Computed values

At the N12 level, Fe2Sn13 in P-1, triclinic (remark: doubtful: it includes the strain energy of another functional's geometry) shows an energy of formation of -0.05 eV/atom.
At the optB86b-vdW level, orthorhombic NiGe (remark: doubtful: it includes the strain energy of another functional's geometry) shows an energy of formation of -0.32 eV/atom.
According to PBEsol, Ca2MnIr4P3 in P-4m2 (remark: not the ground state) has an energy of formation of -0.75 eV/atom.
According to r²SCAN+rVV10, In4Hf3O12 in P1, triclinic (remark: doubtful: it includes the strain energy of another functional's geometry) has an energy of formation of -2.86 eV/atom.